Computed values

## Al3BP4 in Cm
PET-OMAD-S (machine-learned potential) results
volume: 18.1 Å³ per atom